According to optB88-vdW//r2SCAN+rVV10, the reaction [C3H7O]* + Ru(EtCp)2 → EtCp* + [C3H7O]Ru(EtCp) (Ru(EtCp)2 = bis(ethylcyclopentadienyl)ruthenium) at a full inhibitor layer of isopropanol (bound by iPrOH → C3H7O* + ½ H2; 3.4 per nm²) on bare Cu(111) (1.48 nm² cell) (remark: not checked against measurements; a lower path may exist; an inhibitor lifts off the surface, over an unknown barrier; from a constrained structure, not a true saddle; includes a rearrangement of the surface; the products lie above the transition state; the top may be a constrained point on the way into the layer) has an apparent barrier (transition state vs. separated reactants) of 1.40 eV.

According to ωB97M-V//r2SCAN+rVV10, the reaction O-H* + ZrCp(NMe2)3 → O-Zr(C5H5)(NMe2)2* + HNMe2 (ZrCp(NMe2)3 = (cyclopentadienyl)tris(dimethylamido)zirconium) at a full inhibitor layer of butanethiol (bound by BuSH + OH* → C4H9S* + H2O; 3.3 per nm²), less one molecule per cell, on a-HfO₂ with an OH site density of 6.7 sites/nm² (slab cell with a surface area of 1.19 nm²) (remark: not checked against measurements; an unconfirmed saddle; one patch of a glass that a learned potential made) has an apparent barrier (transition state vs. separated reactants) of -0.71 eV and a surface reaction barrier starting from the adsorbed state of 0.42 eV.